At the r2SCAN meta-GGA level, orthorhombic Mo2TiV2 [Cmcm] (remark: metallic, and in good metals electrons carry most of the heat) shows a ratio of bulk to shear moduli (K/G) of 4.41, a longitudinal speed of sound of 5.75 km/s, a transverse speed of sound of 2.40 km/s, a mean acoustic wave velocity of 2.71 km/s, a TD of 330 K and a theoretical minimum κL of 0.98 W m-1 K-1.

According to r²SCAN+U shifted to the HSE06 gap, Ca3CoRhO6 [C2/c] has a refractive index in the long-wavelength limit of 2.31, an ε∞ of 5.32, an optical constant n at 589 nm of 2.31, a birefringence Δn at long wavelengths of 0.327, a birefringence value (Δn) at λ = 589 nm of 1.154 and a photon energy at which the direct absorption coefficient reaches 1 μm⁻¹ of 1.63 eV.